Compound, Case, Theory, Remark, Result
a-HfO₂ (6.7 OH/nm²), "reaction MoCp2H2 → MoH(C5H5)2* + H* (MoCp2H2 = bis(cyclopentadienyl)dihydridomolybdenum), surface cell area 1.19 nm², p = 10 Pa", transition-state theory on HSE06-D3(BJ)//r2SCAN+rVV10, "r2SCAN+rVV10 missed its lab check on sticking probabilities; from a constrained structure, not a true saddle; one patch of a glass that a learned potential made; with estimated vibrations", "log10 of the surface reaction rate constant relative to the adsorbed state, k in s⁻¹, T = 250 °C -13.6"
amorphous SiO2 with 4.1 OH per nm², "reaction O-[C5H10F3Si]* + MoO2Cl2 → O-MoOCl2(O[C5H10F3Si])* at a full inhibitor layer of (dimethylamino)dimethyl(3,3,3-trifluoropropyl)silane (bound by SiMe2(C2H4CF3)(NMe2) + H* → SiC5H10F3* + C2H7N; 2.1 per nm²), less one molecule per cell,, 1.45 nm² cell, gas at 10 Pa", transition-state theory on ωB97M-V//r2SCAN+rVV10, not checked against measurements; one patch of a glass that a learned potential made; the slab has a lower form; with estimated vibrations, "log10 of the surface reaction rate constant relative to the adsorbed state, k in s⁻¹, T = 400 °C 0.0"